a single Co adatom on Ta(110) with Pb in a quarter of its top layer was studied in r2SCAN+rVV10 (remark: functionals disagree on its spin; the added element's arrangement is assumed), where its shortest adatom–Ta bond length at the saddle point of the hop with the lowest activation energy equals 2.36 Å, its perpendicular height at the transition state for the most favourable hop, referenced to the clean surface's highest atom equals 1.43 Å, its q_Bader at the saddle point of the easiest hop equals -0.15 e and its absolute Hirshfeld spin moment of the adatom at the saddle point of the easiest hop equals 2.03 μ_B.